DFT results

the reaction CH3CH(CH3)OH* → CH3CH(CH3)O* + H* on Mo(110) precovered with 2.3 (Cp) per nm², 1.75 nm² cell / rev-vdW-DF2 / transition-state O–H bond length for the bond being broken: 1.19 Å / ν‡ (magnitude of the imaginary frequency, fixed slab): 1168 1/cm / net Bader charge of the adsorbate at the transition state: -0.37 e / ZPVE correction to the forward barrier height: -0.17 eV